First-principles data

Q: What does HSE06 give for migration of the W interstitial in C-type Sc2O3 (path: the lowest for long-range travel, charge +2) (remark: the supercell may bias an open shell's anisotropy; not checked against measurements)?
A: The slope of the migration barrier with tensile biaxial strain in the (001) plane (minimum over orientations) is -136 meV/%, the slope of the migration barrier with tensile biaxial strain in the (001) plane (maximum over orientations) is 154 meV/%, the slope of the migration barrier with tensile strain under uniaxial stress along [110] (minimum over orientations) is -93 meV/% and the slope of the migration barrier with tensile strain under uniaxial stress along [110] (maximum over orientations) is 148 meV/%.

Q: What does HSE06 give for migration of the Hf interstitial in sinoite (Si2N2O) (path: the lowest for long-range travel along one line, charge +2) (remark: the supercell may bias an open shell's anisotropy; not checked against measurements)?
A: The slope of the migration barrier with tensile biaxial strain in the (001) plane is -115 meV/% and the slope of the migration barrier with tensile strain under uniaxial stress along [100] is -22 meV/%.